Within DD-RSH-CAM, a potassium dopant on a hafnium site in ordered Hf0.5Zr0.5O2 (P21, monoclinic) (atomically ordered alloy) is found to have a nearest-neighbour distance dNN of K (neighbour: O), charge -3 of 2.29 Å and an off-centre displacement of the K atom at charge -3 of 0.10 Å.